Calculations on a (112̄0) slab of MgSe (magnesium selenide) in R3m (top layer MgSe, then MgSe, from the bulk band edges) with HSE06 yield an electron affinity of 3.2 eV. Calculations on a (112̄) slab of GaLaO₅Ti in C2/c (top layer O, then O and O, from the bulk band edges) with r2SCAN yield an electron affinity of 3.2 eV. Calculations on a (101̄) slab of Al₂As₄Ca₃ in C2/c (top layer Al, then CaAs, from the bulk band edges) with HSE06 yield an electron affinity of 2.4 eV. With HSE06, we obtain for a (101̄1) slab of As₂CaMn₂ in P3̄m1 (top layer Mn, then As, from the bulk band edges) an electron affinity of 2.6 eV. Calculations on a (100) slab of tetragonal lead(II) titanate in P4mm (top layer a half-occupied layer of PbO, then TiO₂, from the bulk band edges) with r2SCAN yield an electron affinity of 3.0 eV. With HSE06, we obtain for the (010) surface of NaNd2IrO6 in P21/c (ending in O over O, from the bulk band edges) (remark: 4f levels left out) an electron affinity of 4.1 eV. With r2SCAN, we obtain for a (001) slab of KPO₃NH₃ (potassium hydrogen phosphoramidate) in P2₁/c (top layer K, then O, from the bulk band edges) an electron affinity of 0.2 eV. With r²SCAN+U, we obtain for a (101) slab of Ruddlesden-Popper dicalcium manganate in I4₁/acd (top layer O, then CaO and Mn, from the bulk band edges) an electron affinity of 4.4 eV.